{"compound": "adlayer of acac on Al/Cu-terminated η2-CuAl(001) (axes b < c < a)", "system": "1.48 nm² cell, acac: acetylacetonate", "method": "rev-vdW-DF2", "remark": "may be far too high, as forms that rebuild the surface were set aside", "work function (4.7 per nm²) [eV]": 2.98, "mean Bader charge per adsorbate (4.7 per nm²) [e]": -1.17}
{"compound": "amorphous InGaZnO4 surface with OH at an areal density of 6.9 nm⁻²", "system": "C atom (bonded to H and 2 C; C-C 1.41 to 1.42 Å) of intact adsorbed Pt(MeCp)Me3, adsorbed at a surface density of 0.86 × 10¹⁴ per cm²", "method": "r2SCAN ΔSCF on r2SCAN+rVV10 geometries", "remark": "not checked against measurements; one small patch, and a learned potential made the glass; the surface is metastable, as it has a lower form; partly dissociated, with a bond stretched by over 18%; a bond of the surface opens", "core-level C 1s binding-energy shift (relative to C bonded to H, 2 C and Pt in gaseous Pt(MeCp)Me3, 1.41, 1.43 and 2.33 Å from its heavy neighbours) [eV]": -1.32, "initial-state part of the C 1s shift (relative to C bonded to H, 2 C and Pt in gaseous Pt(MeCp)Me3, 1.41, 1.43 and 2.33 Å from its heavy neighbours) [eV]": -0.18, "final-state (screening) part of the C 1s shift (relative to C bonded to H, 2 C and Pt in gaseous Pt(MeCp)Me3, 1.41, 1.43 and 2.33 Å from its heavy neighbours) [eV]": -1.14}
{"compound": "one adsorbed Ni atom on a (110)-oriented Cu substrate compressed by 3% along both in-plane directions", "method": "r2SCAN+rVV10", "remark": "not checked against measurements", "hopping diffusion barrier in the second easiest direction [eV]": 1.371, "barrier for exchange with a surface atom [eV]": 0.198}
{"compound": "bare Ge(100)-p(2×2), buckled-dimer reconstruction", "system": "reaction MeOH → OMe* + H* (dissociative adsorption), 1.28 nm² slab cell", "method": "transition-state theory on rev-vdW-DF2//r2SCAN+rVV10", "remark": "r2SCAN+rVV10 missed its lab check on barriers", "log10 of the rate constant of crossing the barrier in s⁻¹ (from the adsorbed state, 300 °C)": 7.0, "log10 of the rate constant of crossing the barrier in s⁻¹ (from the adsorbed state, 400 °C)": 7.8}